Calculated properties

| compound | theory | result |
|---|---|---|
| P4$_2$/mnm MoO$_2$(100) deposited on Pmn2$_1$ Cu$_2$HgSiS$_4$(010) | r²SCAN+rVV10 | shortest distance across 2.06 Å; interface dipole 0.50 eV |
| P6$_3$/mmc InGaO$_3$(10$\bar{1}$2) deposited on Fm$\bar{3}$m Na$_2$S(110) | r²SCAN+rVV10 | work of separation 0.95 J/m²; shortest distance across 2.27 Å; interface dipole 2.34 eV |